When an interstitial Be atom adjacent to Mn replacing Ga in GaN (charge +2, Cs symmetry) is calculated with r2SCAN, the mean distance from Be to 3 N neighbours (for the defect's Be) is 1.667 Å and the net spin moment is 4 μB.